First-principles data

HSE06+D3 gives RuO4 (space group C2/c) (at 3 GPa) an a of 8.924 angstrom, a unit cell dimension b of 4.242 angstrom, a c of 8.149 angstrom, a mass density of 3.980 g/cc, a mean nearest-neighbour distance of 1.668 angstrom and a min. Ru–1NN distance of 1.667 angstrom. Experimentally, RuO4 (monoclinic, C2/c) at ambient pressure has a density of 3.29 g/cm³ (298 K).
r²SCAN gives monoclinic CdNb2O6 (space group C2/m, monoclinic) (-3.6% (001) biaxial strain, out-of-plane dimension fixed) a mean nearest-neighbour distance of 1.885 angstrom, a min. Cd–1NN distance of 2.209 angstrom and a longest Cd bond length in the first coordination shell of 2.319 angstrom.
MACE-MPA-0 (machine-learned potential) gives monoclinic Mg3Y2Co2 (space group C2/m, monoclinic) (biaxial ε∥ = +1.5%, (010) plane) a mean atomic volume of 21.2 Å³ per atom.
HSE12 gives tetragonal CaLaNi4As4 (space group P4/mmm, tetragonal) an elastic modulus C33 of 185.9 GPa, an elastic modulus C44 of 62.66 GPa, an isotropic Poisson ratio (VRH) of 0.276, a polycrystalline P-wave velocity of 5.167 km s⁻¹, a transverse wave speed cT in a polycrystalline solid of 2.875 km s⁻¹ and a ΘD (elastic) of 374.7 K.
r²SCAN gives trigonal Au2Al3 (space group P-3m1, trigonal) an a of 4.290 angstrom, a c of 5.546 angstrom, a mass density of 8.921 g/cc and a mean nearest-neighbour distance of 2.580 angstrom.
r²SCAN gives cubic ZrMn2 (space group Fd-3m, cubic) a mass density of 7.462 g/cc, a mean nearest-neighbour distance of 2.655 angstrom, an a of 7.101 angstrom and an average distance from the Zr site to its 16 nearest neighbors of 2.977 angstrom.
HSE predicts that tetragonal In4Ga3AlAs8 (space group P-4m2, tetragonal) (uniaxially strained by +1.5% along [110]) has an average strain perpendicular to the loading direction of -0.548 %.
HSE gives Co2Ag3Al3 (space group P4/mmm) (at 2.5 GPa) a density of states within about 0.2 eV of the Fermi energy of 0.227 states/eV per atom, an electron spin polarization in an energy window around EF of -5.99 % and a highest spin moment of any atom of 1.561 μB.
r²SCAN gives rhombohedral CdIn4P4S (space group R3m, rhombohedral) a mean atomic volume of 25.7 Å³ per atom.
MS-B86bl predicts that tetragonal SrPdZnAs2 (space group I-4m2, tetragonal) has a density of states within about 0.2 eV of the Fermi energy of 0.446 states/eV per atom.
HSE predicts that tetragonal Li2BaSiO4 (space group I-42m, tetragonal) (at the lattice parameters of Li2BaGeO4) has a conduction-band effective mass of 0.49 m0.
GGA-PBEsol predicts that CoPtNi2Si5 (space group Imm2) (+3% biaxial strain in the (001) plane) has a calculated bandgap of 0.00 eV.
r²SCAN gives K2SiAs2 (space group Ibam) a conduction-band effective mass of 0.82 m0.
TM gives V4O9 (space group Pnma) (+1.5% uniaxial strain along [010]) an electron spin polarization in an energy window around EF of 80.49 % and a highest spin moment of any atom of 1.109 μB.
GGA-PBEsol gives orthorhombic ZrTa4Mo (space group Amm2, orthorhombic) a mean atomic volume of 17.8 Å³ per atom.
evGW0@PBEsol predicts that monoclinic BaPb2O3 (space group C2/c, monoclinic) (at 2 gigapascals) has a calculated direct band gap of 2.757 eV and an optical transition energy (median) of 6.190 eV.
PBEsol+SOC predicts that NbPd3Zn2 (space group P4/mmm) has a density of states within about 0.2 eV of the Fermi energy of 0.400 states/eV per atom.
TASK predicts that tetragonal PuRh2Si2 (space group I4/mmm, tetragonal) (biaxial ε∥ = +2%, (100) plane) (remark: not the ground state) has a density of states within about 0.2 eV of the Fermi energy of 0.798 states/eV per atom, an electron spin polarization in an energy window around EF of 56.22 % and a highest spin moment of any atom of 5.339 μB.
r²SCAN predicts that cubic Hf3Sn (space group Pm-3m, cubic) has a mean atomic volume of 21.5 Å³ per atom.
HSEsol gives TiFe6Ge4Si2 (space group P6/mmm) a net spin moment of 0.02 μB per atom.
HSE06+D3(BJ) gives triclinic C22H18Cl2N2Pd (space group P-1, triclinic) (at 6 gigapascals) a calculated bandgap of 3.46 eV.
MS2 gives tetragonal ordered Si0.5Ge0.5 (space group I-4, tetragonal) (at the lattice parameters of SiSn) (remark: doubtful: the gap is so narrow that the bands may be inverted) a conduction-band effective mass of 0.02 m0.
HSE gives trigonal Cr3NbHf2N6 (space group P3m1, trigonal) a density of states within about 0.4 eV of the Fermi energy of 0.191 states/eV per atom, an electron spin polarization in an energy window around EF of -19.54 % and a highest spin moment of any atom of 2.784 μB.
HSE12s+SOC predicts that monoclinic ordered Hf0.5Ti0.5Se2 (space group C2, monoclinic) has a calculated bandgap of 0.46 eV.